Simulation summary

tetragonal CGa2Mn2Y (P4/mmm) by MACE-MPA-0 (machine-learned potential) → bulk elastic modulus 120 GPa
tetragonal HfMoRhTa (P4mm) by vdW-DF3-opt2 → volume 16.7 Å³/atom
MgLuAlO4 (Imma) by hybrid DFT (HSE06) → heat of formation -3.09 eV per atom
NaAuCdSiS2Se2 (P1) by DFT-PBEsol → minimum optical phonon frequency ω_min at the Γ point (imaginary modes negative) 38.35 1/cm, average high-frequency dielectric constant 6.764, orientationally averaged refractive index in the long-wavelength limit 2.601
orthorhombic I3Rb2Tl (Immm) by DFT-PBEsol (remark: doubtful) → electron effective mass 0.43 m0
monoclinic Al2Ga3N4P (Cm), +2% biaxial strain in (010), no Poisson relaxation by hybrid DFT (HSE06) → computed Eg^dir 1.014 eV, strain energy 12.34 meV per atom, average in-plane normal stress (+ tensile, − compressive) 7.671 GPa
monoclinic CdGaLiTe3 (Cm) by DFT (r2SCAN) (remark: doubtful) → static εr 10.0
orthorhombic PSb3Y4 (Cmmm) by DFT-PBEsol → mean density of states in a window of roughly ±0.2 eV centred on EF 0.148 states/eV per atom, modulus of rigidity (Hill average) 41.21 GPa, Hill Young's modulus EH 103.5 GPa, polycrystalline Poisson's ratio ν (Hill average) 0.256, speed of sound (longitudinal, polycrystalline) 4.652 km s⁻¹, speed of sound (shear waves, polycrystal) 2.664 km s⁻¹
trigonal B3InP3Sb (P3m1) by SevenNet-0 (machine-learned potential) → heat of formation 0.11 eV per atom
triclinic O5Rb2SSe (P1) by hybrid DFT (HSE06) → computed bandgap 5.32 eV
tetragonal Ni2Si2Ta (I4/mmm), at the lattice parameters of HfNi2Si2 by DFT-PBEsol → c-axis resistivity scaling figure of merit (ρ0λ) 14.64 10⁻¹⁶ Ω m²
NbAuB (P-62m) by MACE-MPA-0 (machine-learned potential) → elastic tensor component C44 114.8 GPa, polycrystalline Poisson's ratio ν (Hill average) 0.365, speed of sound (longitudinal, polycrystalline) 5.234 km s⁻¹, speed of sound (shear waves, polycrystal) 2.416 km s⁻¹, Debye temperature from elastic constants 341.0 K